First-principles data

r²SCAN gives In2GaNaBr6 in R-3, rhombohedral (keeping the NaGaIn2Cl6 lattice) a min. optical phonon freq. at Γ (imag. as negative) of 27.09 cm⁻¹, a mean high-frequency relative permittivity of 4.998 and a directionally averaged long-wavelength refractive index of 2.236.
PBEsol gives ordered Ca0.25Sr0.75S in Cmmm, orthorhombic a min. optical phonon freq. at Γ (imag. as negative) of 89.33 cm⁻¹, a directionally averaged lattice thermal conductivity κL at 300 K of 7.807 W/mK and a κl,avg (300 K, no isotope scattering) of 7.885 W/mK.
PBEsol gives FeMn3 in Pm-3m, cubic an elastic stiffness coefficient c44 of 209.9 GPa, a polycrystalline Poisson's ratio ν (Hill average) of 0.290, a polycrystalline longitudinal sound velocity of 7.610 km/s, an isotropic aggregate VS of 4.141 km/s and a Debye temperature from elastic constants of 634.0 K.
PBEsol gives RuIrLa4Ca4 in I4/mmm, tetragonal (biaxially strained by +0.5% in the (001) plane) a min. optical phonon freq. at Γ (imag. as negative) of -36.09 cm⁻¹.
HSE06+D3 gives Ga3Zn3Te2SeI3 in P31m, trigonal a min. optical phonon freq. at Γ (imag. as negative) of 46.61 cm⁻¹.
HSE06 predicts that CSi3 in Pmmn, orthorhombic has a volume of 14.7 Å3/atom.
SCAN+rVV10 gives K4SiGeP4 in I222, orthorhombic a calculated direct gap Eg,dir of 1.696 eV.
vdW-DF2 gives BaSrGe in F-43m a ΔEf of -0.56 eV per atom.
PBEsol predicts that ZnSi in R-3m, rhombohedral (keeping the ZnAl lattice) has a density of states within about 0.2 eV of the Fermi energy of 0.386 states/eV per atom, an orientationally averaged unscreened plasma frequency of 11.39 eV, a Drude ħω_p (ab-plane component) of 11.67 eV, an intraband plasma energy for polarisation parallel to the c axis of 10.80 eV, an orientation-averaged ρλ product of 5.533 10⁻¹⁶ Ω m² and an in-plane ρλ product of 5.299 10⁻¹⁶ Ω m².
PBEsol gives Rb3KCsF5 in Cm, monoclinic a volume of 22.2 Å3/atom.
mBEEF gives AuCs3Cl2 in I4/mmm, tetragonal a ΔEf of -1.65 eV per atom.
DD-RSH-CAM gives ZnCdMg2S4 in Amm2, orthorhombic a calculated direct gap Eg,dir of 4.107 eV.